a-As<sub>32</sub>Te<sub>25.8</sub>Se<sub>42.2</sub> (at.%) was studied in HSE06 hybrid DFT (remark: a learned potential made the glass), where its calculated gap without tail states equals 1.74 eV.
amorphous As27Ge18Te45.1Se9.9 was studied in HSE06 hybrid DFT (remark: a learned potential made the glass), where its calculated gap without tail states equals 1.50 eV.
a-Si<sub>8</sub>As<sub>16</sub>Te<sub>59.3</sub>Se<sub>16.7</sub> (at.%) was studied in HSE06 hybrid DFT (remark: a learned potential made the glass), where its calculated gap without tail states equals 1.45 eV.
Within HSE06 hybrid DFT, a-As<sub>39</sub>Sb<sub>6</sub>Te<sub>22</sub>Se<sub>33</sub> (at.%) (remark: a learned potential made the glass) is found to have a calculated gap without tail states of 1.67 eV.
a-Si<sub>14</sub>As<sub>15</sub>Te<sub>58.2</sub>Se<sub>12.8</sub> (at.%) was studied in HSE06 hybrid DFT (remark: a learned potential made the glass), where its calculated gap without tail states equals 1.55 eV.
Within HSE06 hybrid DFT, amorphous As27Si19Ge14Te32.8Se7.2 (remark: a learned potential made the glass) is found to have a calculated gap without tail states of 1.56 eV.
Within HSE06 hybrid DFT, a-Ge<sub>5</sub>Sb<sub>11</sub>Te<sub>84</sub> (at.%) (remark: a learned potential made the glass) is found to have a calculated gap without tail states of 1.07 eV.
a-As<sub>19</sub>Te<sub>17.8</sub>Se<sub>63.2</sub> (at.%) was studied in r2SCAN+D3 (remark: a learned potential made the glass), where its calculated gap without tail states equals 1.41 eV.
amorphous As19Ge17Te64 was studied in r2SCAN+D3 (remark: a learned potential made the glass), where its calculated gap without tail states equals 1.04 eV.
Within r2SCAN+D3, amorphous As15Ga6S79 (remark: a learned potential made the glass) is found to have a calculated gap without tail states of 2.04 eV.
a-Ge<sub>18</sub>Si<sub>13</sub>As<sub>27</sub>Te<sub>7.1</sub>Se<sub>34.9</sub> (at.%) was studied in HSE06 hybrid DFT (remark: a learned potential made the glass), where its calculated gap without tail states equals 1.87 eV.
Within HSE06 hybrid DFT, amorphous Ge22As19Si14S38.7Te6.3 (remark: a learned potential made the glass) is found to have a calculated gap without tail states of 2.16 eV.
amorphous As40Te60 was studied in r2SCAN+D3 (remark: a learned potential made the glass), where its calculated gap without tail states equals 0.97 eV.
Within HSE06 hybrid DFT, a-Ge<sub>33</sub>As<sub>27</sub>Te<sub>32.8</sub>Se<sub>7.2</sub> (at.%) (remark: a learned potential made the glass) is found to have a calculated gap without tail states of 1.42 eV.
Within HSE06 hybrid DFT, a-Si<sub>13</sub>Sb<sub>11</sub>Te<sub>76</sub> (at.%) (remark: a learned potential made the glass) is found to have a calculated gap without tail states of 1.41 eV.
amorphous Ge26Si17Se34.8Te22.2 was studied in HSE06 hybrid DFT (remark: a learned potential made the glass), where its calculated gap without tail states equals 1.90 eV.
Within HSE06 hybrid DFT, a-Ge<sub>24</sub>As<sub>24</sub>Se<sub>7.8</sub>S<sub>44.2</sub> (at.%) (remark: a learned potential made the glass) is found to have a calculated gap without tail states of 2.39 eV.
Within HSE06 hybrid DFT, amorphous Ge21Sb18As10Se51 (remark: a learned potential made the glass) is found to have a calculated gap without tail states of 1.84 eV.
a-As<sub>44</sub>Te<sub>36.4</sub>Se<sub>19.6</sub> (at.%) was studied in HSE06 hybrid DFT (remark: a learned potential made the glass), where its calculated gap without tail states equals 1.55 eV.
amorphous As24Ge11.5Sb10Se54.5 was studied in HSE06 hybrid DFT (remark: a learned potential made the glass), where its calculated gap without tail states equals 2.03 eV.
a-As<sub>60</sub>Se<sub>6.8</sub>S<sub>33.2</sub> (at.%) was studied in HSE06 hybrid DFT (remark: a learned potential made the glass), where its calculated gap without tail states equals 2.13 eV.
Within r2SCAN+D3, a-Ga<sub>10</sub>Si<sub>8</sub>Te<sub>28.7</sub>Se<sub>53.3</sub> (at.%) (remark: a learned potential made the glass) is found to have a calculated gap without tail states of 1.14 eV.
Within HSE06 hybrid DFT, amorphous Si19Se81 (remark: a learned potential made the glass) is found to have a calculated gap without tail states of 2.58 eV.
a-As<sub>26</sub>Se<sub>74</sub> (at.%) was studied in HSE06 hybrid DFT (remark: a learned potential made the glass), where its calculated gap without tail states equals 2.10 eV.
a-As<sub>33</sub>Sb<sub>18</sub>S<sub>49</sub> (at.%) was studied in HSE06 hybrid DFT (remark: a learned potential made the glass), where its calculated gap without tail states equals 2.21 eV.
Within HSE06 hybrid DFT, amorphous Si18S82 (remark: a learned potential made the glass) is found to have a calculated gap without tail states of 3.53 eV.
amorphous Ge17Te83 was studied in HSE06 hybrid DFT (remark: a learned potential made the glass), where its calculated gap without tail states equals 1.27 eV.